Q: What does DFT (r2SCAN) give for La3AgO6 (space group P2/m)?
A: The modulus of rigidity (G) is 43.0 GPa, the E is 115 GPa, the ν is 0.34, the theoretical density is 6.65 g/cc, the modulus of hydrostatic compression is 113 GPa and the universal anisotropy index (5G_V/G_R + K_V/K_R − 6) is 3.0.

Q: What does DFT (r2SCAN) give for Y4Rh3 intermetallic (space group R-3m, #166)?
A: The modulus of rigidity (G) is 33.3 GPa, the E is 88.9 GPa, the ν is 0.34, the theoretical density is 7.00 g/cc, the modulus of hydrostatic compression is 90.5 GPa and the universal anisotropy index (5G_V/G_R + K_V/K_R − 6) is 1.9.

Task: estimate the r2SCAN+rVV10 result for nickel gallium telluride (Ni5GaTe2) (space group I4/mmm, #139).
Answer: modulus of rigidity (G) 33.6 GPa, E 81.9 GPa, ν 0.22, theoretical density 7.96 g/cc, modulus of hydrostatic compression 46.0 GPa and universal anisotropy index (5G_V/G_R + K_V/K_R − 6) 1.5

Q: What does DFT (r2SCAN) give for ordered Sr0.5Ca0.5Pd2 (space group F-43m, #216)?
A: The modulus of rigidity (G) is 35.9 GPa, the E is 96.0 GPa, the ν is 0.34, the theoretical density is 7.85 g/cc, the modulus of hydrostatic compression is 97.1 GPa and the universal anisotropy index (5G_V/G_R + K_V/K_R − 6) is 0.33.

Q: What does DFT (r2SCAN) give for ScFe2Pd9 intermetallic (space group P4/mmm, #123)?
A: The modulus of rigidity (G) is 67.5 GPa, the E is 180 GPa, the ν is 0.33, the theoretical density is 10.4 g/cc, the modulus of hydrostatic compression is 177 GPa and the universal anisotropy index (5G_V/G_R + K_V/K_R − 6) is 0.83.

Q: What does r2SCAN+rVV10 give for C10H11Cl2NO2 (space group Pc, #7)?
A: The modulus of rigidity (G) is 5.0 GPa, the E is 13.2 GPa, the ν is 0.32, the theoretical density is 1.59 g/cc, the modulus of hydrostatic compression is 11.5 GPa and the universal anisotropy index (5G_V/G_R + K_V/K_R − 6) is 1.9.

Q: What does DFT (r2SCAN) give for TmIrSn intermetallic (space group P-62m, #189)?
A: The modulus of rigidity (G) is 48.3 GPa, the E is 130 GPa, the ν is 0.34, the theoretical density is 13 g/cc, the modulus of hydrostatic compression is 133 GPa and the universal anisotropy index (5G_V/G_R + K_V/K_R − 6) is 1.0.

Task: estimate the r2SCAN+U result for lithium strontium molybdenum fluoride (LiSrMoF6) (space group P312, #149).
Answer: modulus of rigidity (G) 21.4 GPa, E 57.2 GPa, ν 0.33, theoretical density 3.89 g/cc, modulus of hydrostatic compression 57.8 GPa and universal anisotropy index (5G_V/G_R + K_V/K_R − 6) 1.7

Q: What does r2SCAN+U give for calcium iron tungsten oxide (Ca2FeWO6) (space group P1, #1)?
A: The modulus of rigidity (G) is 44.0 GPa, the E is 118 GPa, the ν is 0.34, the theoretical density is 5.75 g/cc, the modulus of hydrostatic compression is 109 GPa and the universal anisotropy index (5G_V/G_R + K_V/K_R − 6) is 1.7.

Task: estimate the r2SCAN+rVV10 result for Na5P3O10·6H2O (space group P-1, #2).
Answer: modulus of rigidity (G) 14.8 GPa, E 39.2 GPa, ν 0.33, theoretical density 2.16 g/cc, modulus of hydrostatic compression 37.6 GPa and universal anisotropy index (5G_V/G_R + K_V/K_R − 6) 0.68
Experiment gives it a density of 2.12 g/cm³.

Task: estimate the DFT (r2SCAN) result for VCr3 intermetallic (space group Immm, #71).
Answer: modulus of rigidity (G) 89.3 GPa, E 212 GPa, ν 0.19, theoretical density 6.66 g/cc, modulus of hydrostatic compression 113 GPa and universal anisotropy index (5G_V/G_R + K_V/K_R − 6) 0.36

Q: What does DFT (r2SCAN) give for Sc2NS (space group P6_3/mmc, #194)?
A: The modulus of rigidity (G) is 109 GPa, the E is 262 GPa, the ν is 0.21, the theoretical density is 3.93 g/cc, the modulus of hydrostatic compression is 149 GPa and the universal anisotropy index (5G_V/G_R + K_V/K_R − 6) is 0.02.

Q: What does DFT (r2SCAN) give for MoRu3 intermetallic (space group P-6m2, #187)?
A: The modulus of rigidity (G) is 151 GPa, the E is 391 GPa, the ν is 0.29, the theoretical density is 11.8 g/cc, the modulus of hydrostatic compression is 315 GPa and the universal anisotropy index (5G_V/G_R + K_V/K_R − 6) is 0.07.

Q: What does DFT (r2SCAN) give for Ir2CuAl8 intermetallic (space group Immm, #71)?
A: The modulus of rigidity (G) is 66.2 GPa, the E is 172 GPa, the ν is 0.30, the theoretical density is 6.71 g/cc, the modulus of hydrostatic compression is 139 GPa and the universal anisotropy index (5G_V/G_R + K_V/K_R − 6) is 0.83.

Q: What does DFT (r2SCAN) give for Mg5TiAu6 intermetallic (space group Immm, #71)?
A: The modulus of rigidity (G) is 37.8 GPa, the E is 100 GPa, the ν is 0.33, the theoretical density is 10.7 g/cc, the modulus of hydrostatic compression is 96.7 GPa and the universal anisotropy index (5G_V/G_R + K_V/K_R − 6) is 1.3.

Task: estimate the DFT (r2SCAN) result for ordered Ba0.5Sr0.5PdIn (space group P-3m1, #164).
Answer: modulus of rigidity (G) 5.9 GPa, E 17.0 GPa, ν 0.43, theoretical density 6.47 g/cc, modulus of hydrostatic compression 35.8 GPa and universal anisotropy index (5G_V/G_R + K_V/K_R − 6) 6.9

Task: estimate the DFT (r2SCAN) result for Cd4OF6 (space group P4_2/nmc, #137).
Answer: modulus of rigidity (G) 32.7 GPa, E 89.0 GPa, ν 0.36, theoretical density 6.31 g/cc, modulus of hydrostatic compression 106 GPa and universal anisotropy index (5G_V/G_R + K_V/K_R − 6) 0.06

Q: What does DFT (r2SCAN) give for PrCo2B2 (space group I4/mmm)?
A: The modulus of rigidity (G) is 95.9 GPa, the E is 237 GPa, the ν is 0.23, the theoretical density is 7.23 g/cc, the modulus of hydrostatic compression is 145 GPa and the universal anisotropy index (5G_V/G_R + K_V/K_R − 6) is 0.38.

Task: estimate the DFT (r2SCAN) result for VCrCoIr intermetallic (space group Pmmm, #47).
Answer: modulus of rigidity (G) 97.2 GPa, E 253 GPa, ν 0.30, theoretical density 11.4 g/cc, modulus of hydrostatic compression 207 GPa and universal anisotropy index (5G_V/G_R + K_V/K_R − 6) 1.8

Task: estimate the DFT (r2SCAN) result for barium manganese bismuth oxide (Ba2Mn3Bi2O2) (space group I4/mmm, #139).
Answer: modulus of rigidity (G) 33.2 GPa, E 82.3 GPa, ν 0.24, theoretical density 7.19 g/cc, modulus of hydrostatic compression 51.2 GPa and universal anisotropy index (5G_V/G_R + K_V/K_R − 6) 0.45

Task: estimate the DFT (r2SCAN) result for molybdenum nitride (Mo2N) (space group Pmm2, #25).
Answer: modulus of rigidity (G) 72.4 GPa, E 202 GPa, ν 0.40, theoretical density 9.52 g/cc, modulus of hydrostatic compression 320 GPa and universal anisotropy index (5G_V/G_R + K_V/K_R − 6) 35
Measurements on Mo2N (fcc, Fm-3m) find a Young's modulus of 401 GPa (film, nanoindentation). Measurements on Mo2N (phase not stated) find a density of 9.46 g/cm³ and a bulk modulus of 301 GPa.

Q: What does r2SCAN+U give for Mn3Fe2Sb(PO4)6 (space group P1, #1)?
A: The modulus of rigidity (G) is 41.4 GPa, the E is 112 GPa, the ν is 0.35, the theoretical density is 3.62 g/cc, the modulus of hydrostatic compression is 116 GPa and the universal anisotropy index (5G_V/G_R + K_V/K_R − 6) is 1.3.

Task: estimate the DFT (r2SCAN) result for scandium tantalum nitride (Sc2TaN3) (space group Pnma, #62).
Answer: modulus of rigidity (G) 187 GPa, E 454 GPa, ν 0.21, theoretical density 7.95 g/cc, modulus of hydrostatic compression 263 GPa and universal anisotropy index (5G_V/G_R + K_V/K_R − 6) 0.07

Q: What does DFT (r2SCAN) give for Ba2Au3Al5 intermetallic (space group Ibam, #72)?
A: The modulus of rigidity (G) is 29.5 GPa, the E is 77.2 GPa, the ν is 0.31, the theoretical density is 7.27 g/cc, the modulus of hydrostatic compression is 67.6 GPa and the universal anisotropy index (5G_V/G_R + K_V/K_R − 6) is 0.80.